{"compound": "HfTi5Te2", "space_group": "P-4m2", "method": "r2SCAN+rVV10", "volumetric mass density [g/cm3]": 7.75, "decomposition energy (negative if stable) [meV atom⁻¹]": 107, "crystal binding energy relative to isolated atoms [eV/atom]": 4.87, "electronic DOS g(EF) [per eV per atom]": 1.19}
{"compound": "ordered SnSe0.5S0.5", "space_group": "#26", "system": "temperature: 900, bands: hse06, carriers: electrons, doping: 19", "method": "phonons at Γ and the response to a field (r2SCAN+rVV10)", "static dielectric constant used in AMSET": 30.0, "effective polar phonon frequency in energy units [meV]": 25}
{"compound": "Hg3V2O6", "space_group": "P-1", "method": "r²SCAN", "bulk modulus K [GPa]": 36}
{"compound": "(310)-oriented Sn9Ga surface", "space_group": "#82", "method": "r²SCAN", "surface formation energy [J m-2]": 0.67}
{"compound": "Pt2Co", "space_group": "#139", "method": "r²SCAN", "V/N [Å^3/atom]": 14.0}
{"compound": "MgSi9C9", "space_group": "P3m1", "system": "temperature: 300", "method": "Boltzmann equation in r2SCAN", "directionally averaged lattice thermal conductivity κL at 300 K from the r2SCAN phonon BTE [W/(m K)]": 102.24, "lattice thermal conductivity along the least conductive direction at 300 K (BTE, r2SCAN) [W/(m K)]": 45.15, "max/min LTC anisotropy at 300 K (DFT-r2SCAN + BTE)": 2.90, "average frequency-normalised phonon linewidth at 300 K (Boltzmann transport, r2SCAN) [%]": 0.22, "off-diagonal share of the lattice thermal conductivity at 300 K from r2SCAN Boltzmann transport [%]": 0.22}
{"compound": "Y4PtS2", "space_group": "Cmcm", "method": "r2SCAN, from the optical spectrum", "plasma frequency ωp of the free electrons [eV]": 2.55}
{"compound": "Ba2Si3O8 (dibarium trisilicate)", "space_group": "#4", "method": "r²SCAN", "volumetric mass density [g/cm3]": 3.96, "decomposition energy (negative if stable) [meV atom⁻¹]": 0, "crystal binding energy relative to isolated atoms [eV/atom]": 6.34, "experiment": "Ba2Si3O8 (P21/c): density = 3.93 g/cm³"}
{"compound": "LiBO2", "space_group": "I-42d", "method": "time-dependent r2SCAN", "energy of the dominant peak in the electron energy-loss spectrum from time-dependent DFT [eV]": 26.1}
{"compound": "(112)-oriented ZnB12C2 surface", "space_group": "#74", "method": "r²SCAN", "surface formation energy [J m-2]": 2.45}
{"compound": "In3Cd7Rb4Sb13", "space_group": "#160", "method": "HSE", "calculated direct gap Eg^dir [eV]": 1.15}
{"compound": "MoTi3C4", "space_group": "#221", "method": "r²SCAN", "magnetic moment per atom [μB per atom]": 0.00}